{"formula": "HgZnAu₂Cs₂Te₄", "sg": "C222", "xc": "PBEsol", "calculated band gap [eV]": 0.86}
{"formula": "CrV₃Hf₂", "sg": "R3̄m", "xc": "HSE06", "calculated band gap [eV]": 0.00}
{"formula": "Pt₂PdSrO₆", "sg": "Cmmm", "case": "(100) biaxial strain, ε_∥ = +4.5%, ε_⊥ = 0", "xc": "SOGGA", "calculated band gap [eV]": 0.00}
{"formula": "SnCdCu₂SeTe₃", "sg": "Cm", "case": "uniaxial [010] strain of +1.5%", "xc": "PBEsol", "calculated band gap [eV]": 0.00}
{"formula": "Rb₂TeCl₂Br₄", "sg": "I4/m", "xc": "HSE06", "calculated band gap [eV]": 2.81}
{"formula": "Sn₅C₄Si₃", "sg": "P3m1", "xc": "PBEsol", "calculated band gap [eV]": 0.00}
{"formula": "CdMgSSe", "sg": "P3m1", "case": "pressurized to 2 GPa", "xc": "TPSSh", "calculated band gap [eV]": 2.31}
{"formula": "CuHfSc₂", "sg": "P4/mmm", "xc": "HSE06", "calculated band gap [eV]": 0.00}
{"formula": "Sn₃SiGe", "sg": "R3m", "xc": "HISS", "calculated band gap [eV]": 0.28}
{"formula": "Ni₃La₂Ge", "sg": "P6̄m2", "case": "(0001) biaxial strain, ε_∥ = +1%, ε_⊥ = 0", "xc": "HSE06", "calculated band gap [eV]": 0.00}
{"formula": "InCu₂", "sg": "P4/nmm", "xc": "r²SCAN", "calculated band gap [eV]": 0.00}
{"formula": "ZnAu₂Ni", "sg": "P4/mmm", "xc": "HSE06", "calculated band gap [eV]": 0.00}
{"formula": "PdPtTiY", "sg": "F4̄3m", "case": "in the unit cell of YScPtPd", "xc": "HSE06", "calculated band gap [eV]": 0.00}
{"formula": "HgAg₂GeTe₄", "sg": "I4̄", "xc": "HISS", "calculated band gap [eV]": 0.95}
{"formula": "Ga₂MgSiN₄", "sg": "I4̄2m", "xc": "HSE06", "calculated band gap [eV]": 4.21}
{"formula": "Al₈P₄As₃Sb", "sg": "P3m1", "case": "-2.25% strain along [112̄0], no Poisson relaxation", "xc": "r2SCANh", "calculated band gap [eV]": 0.82}